First-principles data

N12 predicts that the (11-20) surface of Ti4InGeC2 in P-6m2 (7.7 Å film) has a work function Φ of 3.12 eV.